Calculated properties

## Mn at the Σ13 (431)[-111] symmetric tilt grain boundary in bcc Mo, one impurity atom per 1.01 nm²
RPBE results
remark: the same calculation in r2SCAN missed its lab check
min E_seg vs. substitutional solute in bulk Mo (E_seg < 0: segregation favored): -0.51 eV

## lead at the coincidence-lattice interface between the (001) faces of Mo and TiN, area per solute 0.79 nm², supercell with 8:9 surface cells, rotation angle 45°, in-plane strains in TiN of -0.7% and -0.7%
DFT (PBEsol) results
remark: not checked against measurements; an idealized interface, with no sites tried inside the TiN
min E_seg vs. substitutional solute in bulk Mo (E_seg < 0: segregation favored): -1.74 eV